First-principles data

A vacancy of Ga next to a vacancy of N in wurtzite GaN in P63mc (charge +1, spin 1/2, about C1 symmetry, nucleus: Ga with 4 N at 1.94 to 1.95 Å, 3.5 Å from the atom with the most spin) was studied in r2SCAN on HSE06 geometries (remark: the isotropic part lacks core polarization; in a test radical the isotropic part was over 25% off the all-electron value), where its ⁶⁹Ga isotropic hyperfine coupling equals -8.78 MHz and its b(⁶⁹Ga) (axial hf term, A∥ = a + 2b) equals 0.47 MHz.